Calculations on a Zn atom (bonded to 4 O; 3.98 Å from the defect) at interstitial H (charge -1; as H on metal; nearest metals Zn at 1.6 Å, Zn at 1.7 Å, Ga at 2.8 Å, Ga at 3.3 Å and Zn at 3.4 Å) in Ga-Zn-O in the amorphous phase (Ga:Zn at. ratio 1:1) with r2SCAN meta-GGA (remark: such values missed their lab check; a learned potential made the glass; usually not the lowest form at this charge; includes a lasting rearrangement of the glass) yield a ⁶⁷Zn NQCC (C_Q) of 14.7 MHz and a η<sub>Q</sub> of 0.31.